Computed values

| Formula | Symmetry | Case | Functional | Surface formation energy [J/m^2] |
|---|---|---|---|---|
| sulvanite (Cu₃VS₄) | - | (110) surface plane, terminated by half a layer of Cu over S | r²SCAN | 0.8 |
| Nb7B4C4 | Immm | (101) surface, ending in B over Nb and C | r²SCAN | 3.3 |